Simulation summary

the Si-terminated (112) slab of tetragonal WSi<sub>2</sub> with Pd substituted at one Si site 0.5 Å below the surface was studied in BEEF-vdW on rescaled rev-vdW-DF2 geometries (remark: the same calculation in rev-vdW-DF2 missed its lab check on pure metals), where its energy to replace one silicon atom with palladium using the elemental solids as reservoirs equals -0.38 eV and its segregation energy relative to the equivalent site 4.4 Å below the surface (negative if this site is favored) equals -2.48 eV.